bulk ZnTe (F-43m) in which Cl substitutes for 6.25% of the Te (N_Cl = 1.1×10²¹ cm⁻³) (neutral impurity under periodic boundary conditions, site-symmetry group -43m, cell constrained to the undoped r2SCAN+rVV10 lattice) was studied in DFT (r2SCAN) (remark: not checked against measurements), where its interatomic distance from Cl averaged over its first nearest neighbors (1NN) equals 2.624 Å, its displacement of the Cl atom from its ideal lattice site equals 0.00 Å and its mean NN distance dNN of the replaced atom (undoped host) equals 2.633 Å.